Q: What does r²SCAN ΔSCF give for As on C's site next to Mg on C's site in C [Fd-3m] (charge +1, atom: C with 3 C at 1.48 to 1.65 Å, 1 Mg at 1.84 Å and 1 As at 2.32 Å, 1.8 Å from the defect) (remark: such values missed their lab check; one k-point can split like atoms by about 0.3 eV)?
A: The C 1s core-level binding energy shift from the defect-free crystal is -0.85 eV, the C 1s initial-state CLS vs. defect-free bulk is -0.26 eV and the core-hole screening component of the carbon 1s XPS chemical shift vs. the defect-free crystal is -0.59 eV.

Q: What does G0W0@ωB97X-D3(BJ)//ωB97X-D3(BJ) give for gaseous ZnMePh (name: methyl(phenyl)zinc) (remark: not checked against measurements)?
A: The electron binding energy of occupied level 8, numbered downward from the highest with degenerate levels taken together is 13.5 eV, the electron binding energy of occupied level 9, numbered downward from the highest with degenerate levels taken together is 14.2 eV, the electron binding energy of occupied level 10, numbered downward from the highest with degenerate levels taken together is 14.6 eV, the electron binding energy of occupied level 11, numbered downward from the highest with degenerate levels taken together is 15.2 eV, the electron binding energy of occupied level 12, numbered downward from the highest with degenerate levels taken together is 16.4 eV and the electron binding energy of occupied level 13, numbered downward from the highest with degenerate levels taken together is 16.7 eV.

Q: What does ωB97X-D3(BJ) give for the gas-phase insertion MoHCp(CO)3 + SiF2 → Mo(SiHF2)Cp(CO)3?
A: The Hirshfeld charge on Mo in the product is 0.28 e and the Hirshfeld charge on Si in the product is 0.31 e.

Task: estimate the DD-RSH-CAM result for Cl on P's site in GaAl3P4 [P-43m] (an ordered alloy) (remark: this charge state isn't settled).
Answer: nearest-neighbour Cl–Al distance, charge state +1 2.46 Å, off-centre displacement of the Cl atom at charge +1 0.18 Å, nearest-neighbour Cl–Al distance, charge state 0 2.30 Å and off-centre displacement of the Cl atom at charge 0 0.94 Å

Task: estimate the r²SCAN+rVV10 result for perovskite SrZrO3 with 2 substitutional In_Zr and 1 V_O in 8 formula units (lowest arrangement found, stress-free, space group Pm) (remark: not checked against measurements).
Answer: calculated bandgap 2.8 eV

Task: estimate the RPBE at r²SCAN's lattice result for the Zr(Hf)–C(O) pair in HfO2 (hafnium dioxide) [Pca21] (charge -2, at a 4-fold site of O, C1 symmetry).
Answer: average C–Hf bond length over 3 bonds to the defect C 2.109 Å

Task: estimate the r²SCAN+rVV10 result for vacancy-compensated Li-doped wurtzite ZnO (Li on 4.17% of cation sites, vacancies on 2.08% of O sites) (stress-free, one quasi-random Zn46Li2O47 cell, lowest unconstrained path found for polarization reversal in 48 formula units).
Answer: volume per cation at the transition state 23.90 Å^3, transition-state c/a ratio 1.601 and calculated bandgap (at the transition state) 1.2 eV

Task: estimate the harmonic transition-state theory on rev-vdW-DF2 result for the reaction AlH(CH3)2* → Al(CH3)2* + H* on Al/Ir-terminated IrAl(110) precovered with 7.8 Cl per nm² (1.02 nm² cell) (remark: this method missed its lab check on clean surfaces' barriers; the saddle has no imaginary mode on a rigid slab; the layer rearranges into a higher form than its reference, and a lower one may exist; the saddle is mainly another motion than the bond's breaking).
Answer: log10 of the reverse rate constant in s⁻¹ at 300 °C, per site at unit coverages 6.5

Q: What does DFT-r2SCAN give for the F(i)–Ge(Ga) pair in wurtzite gallium(III) nitride (charge 0, Cs symmetry, local vibrational mode: the 7th highest of 8 found about its light atoms, in a phonon gap) (remark: its lab check passed, but had no case like this; further local modes may be missing)?
A: The harmonic frequency ω is 396 cm-1.

Task: estimate the LAK on r²SCAN geometries result for a Zn atom (bonded to 4 O at 1.91 to 2.23 Å) in amorphous Ga-Zn-O with Ga:Zn = 1:5 (defect-free, quenched sample 4) (remark: such values missed their lab check; a learned potential made the glass).
Answer: ⁶⁷Zn NMR quadrupolar coupling parameter C_Q 29.7 MHz

Q: What does LAK on r²SCAN geometries give for an O atom (bonded to 2 Ga and 1 Zn; 3.51 Å from the defect) at an O vacancy (charge 0; the missing O was bonded to 3 Ga and 1 Zn; nearest metals Ga at 1.6 Å, Ga at 1.7 Å, Ga at 2.1 Å, Zn at 2.4 Å and Ga at 3.1 Å) in amorphous Ga-Zn oxide (Ga:Zn = 1:2) (remark: such values missed their lab check; a learned potential made the glass)?
A: The C_Q (e²qQ/h) of ¹⁷O is 5.19 MHz.

Task: estimate the r²SCAN+rVV10 result for a 2% biaxially compression-strained free-standing 2H-WSe2 monolayer carrying a single Ti adatom (remark: the same atoms are lower as another defect; not checked against measurements).
Answer: E_f (q = 0) vs. hcp Ti 3.34 eV

Q: What does DFT-PBEsol give for the band of the symmetric N-H stretch of weakly hydrogen-bonded NH2 bonded to Si (one mode per cell) at the reacting site after the step N-H* + Ru(EtCp)(dmpd) → N-Ru(EtCp)* + Hdmpd (dmpd = 2,4-dimethylpentadienyl) on β-Si3N4(0001) with 6.0 NH2/nm² and 6.0 NH/nm² (1.5 nm² cell) (remark: not checked against measurements; the product may have lower forms; rough, from few k-points)?
A: The IR intensity per cell summed over both in-plane directions is 10 km/mol.

Task: estimate the DFT-r2SCAN result for interstitial P in Si2CN4 [Aea2].
Answer: nearest-neighbour P–C distance, charge state -3 1.88 Å

Task: estimate the r²SCAN+rVV10 result for hydroxylated α-Al2O3(0001) with 15.3 bridging OH/nm², after substitution of 10.2 OH/nm² by Br (1.37 nm² cell) (remark: a rebuilt layer, which a real surface needn't reach; from a provisional projection).
Answer: mean Br-Al ICOHP for added Br bonded to 1 Al -6.56 eV and mean ICOBI per Br–Al bond, added Br with 1 Al neighbors 0.90

Task: estimate the PBE0-D3(BJ)//ωB97X-D3(BJ) result for the gas-phase oxidative addition Rh(C2H4)2(acac) + HF → RhH(C2H4)2(acac)F (acac: acetylacetonate) (remark: the same calculation in ωB97M-V missed its lab check on activation energies).
Answer: Δ‡H at 298 K (singlet PES, referenced to separated reactants) 153.0 kJ/mol